{"formula": "thermal ALD of Cu on Cu(111) from Cu(hfac)2, then SiH(CH3)3", "case": "doses: 10 Pa for 2 s then 100 Pa for 10 s, with 5 s purges, hfac: hexafluoroacetylacetonate", "xc": "a mean-field microkinetic model on r2SCAN+rVV10//rev-vdW-DF2 (worse than guessing on published processes)", "remark": "this model missed its lab check; the precursor already loosens a ligand as it lands; the model has no sink for the precursor's carbon, so any that stays limits growth; no growth of Cu; that may be false, as this functional puts deposition too far uphill; not yet steady", "net Cu growth per cycle (100 °C) [atoms/nm²]": 0.13}